Calculated properties

Crystal  Symmetry  Theory  Formation enthalpy [eV/atom]
In4La3Ge  I4/mcm  r2SCAN  -0.7
AgNa3S2  Ibam  r2SCAN  -1.0